With HSE06, we obtain for the $\mathrm{Li_{Ga}}$–$\mathrm{Sn_{Ga}}$ pair in beta-Ga$_2$O$_3$ (charge +1, spin 1, on the Ga site with 4 O at a mean 1.84 Å and the Ga site with 6 O at a mean 2.00 Å, about Cs symmetry, nucleus: Ga with 6 O at 1.93 to 2.07 Å, 2.01 Å from the atom with the most spin, mean of 2 alike) a C$_Q$(⁶⁹Ga) of 10.9 MHz, a nuclear quadrupole coupling asymmetry η of 0.89, a Voronoi spin population of the atom of -0.006 electrons, a s contribution to the site's PAW-sphere spin magnetisation of -0.004 electrons and an atomic p spin population ρ$_p$ (PAW sphere) of -0.007 electrons. Calculations on Tc incorporated on the Ga sublattice in wurtzite gallium mononitride (charge +1, spin 1/2, about Cs symmetry, nucleus: Ga with 4 N at 1.94 to 1.98 Å, 3.26 Å from the atom with the most spin) with HSE06 yield a C$_Q$(⁶⁹Ga) of 11.2 MHz, a nuclear quadrupole coupling asymmetry η of 0.16, a Voronoi spin population of the atom of 0.007 electrons, a s contribution to the site's PAW-sphere spin magnetisation of 0.003 electrons, an atomic p spin population ρ$_p$ (PAW sphere) of 0.006 electrons and an integrated d spin density inside the atomic PAW sphere of 0.001 electrons.